## an extra Co atom in organosilicate glass (SiCOH) with one methyl group to three Si, charge +1, Fermi level at mid-gap, mean over cells' lowest sites
PBEsol on r2SCAN geometries results
remark: not checked against measurements; the glass is a bond-switching model
solution energy (against bulk Co): 3.68 eV
solution energy (against a free Co atom): -2.14 eV